Simulation summary

SiO2(101) (α-cristobalite) with a surface hydroxyl density of 4.9 nm⁻² in the form of single silanols, etch step (*NH)(*O)2SiF + HF(g) → (*O)2SiF2···*NH2 (HF adding across the Si-N back bond; NH in place of one of the site's O neighbours), surface unit cell of 1.63 nm² / r2SCAN+rVV10 / Si-F separation at the saddle point (bond formed in the reaction): 2.09 Å / N-H separation at the saddle point (bond formed in the reaction): 1.22 Å / F-H separation at the saddle point (bond broken in the reaction): 1.22 Å / lower bound on the barrier's imaginary frequency along the reaction coordinate at the transition state: 693 cm⁻¹
fluorine-passivated Si(100)-2×1 surface with one fluorine atom on each dimer atom, etch step (*O)(*Si)(*SiF)SiF + HF(g) → (*Si)(*SiF)SiF2···*OH (HF adding across the Si-O back bond; O inserted in one of its back bonds), 1.18 nm² supercell / r2SCAN+rVV10 / Si-F distance at the transition state (a bond that the reaction forms): 1.93 Å / O-H distance at the transition state (a bond that the reaction forms): 1.15 Å / scissile F–H bond length in the transition structure: 1.24 Å / lower limit for the imaginary reaction-coordinate frequency of the activated complex: 763 cm⁻¹
β-Si3N4(0001) with NH2 and NH coverages of 6.0 and 6.0 nm⁻², etch step (*N)2(*NH)SiF + HF(g) → (*N)2SiF2···*NH2 (HF adding across the Si-N back bond (to *NH); biaxially strained by +2%), 1.56 nm² supercell / r2SCAN+rVV10 / Si-F distance at the transition state (a bond that the reaction forms): 2.27 Å / N-H distance at the transition state (a bond that the reaction forms): 1.04 Å / scissile F–H bond length in the transition structure: 1.61 Å / lower limit for the imaginary reaction-coordinate frequency of the activated complex: 252 cm⁻¹
Si0.5Ge0.5(100)-2×1 capped with one F per dimer atom, etch step (*Ge)SiF3 + *Ge-F → *Ge + *Ge + SiF4(g) (SiF4 leaving, with a neighbour's F; once the site has reacted with 2 F2), Si site with initial d(Si–F) = 1.56, 1.59, 1.59 Å and d(Si–Ge) = 2.36 Å, 1.22 nm² supercell / r2SCAN+rVV10 (remark: one random arrangement of the alloy) / Si-F separation at the saddle point (bond formed in the reaction): 1.71 Å / Ge-F separation at the saddle point (bond broken in the reaction): 2.08 Å / Si-Ge separation at the saddle point (bond broken in the reaction): 2.66 Å / lower bound on the barrier's imaginary frequency along the reaction coordinate at the transition state: 66 cm⁻¹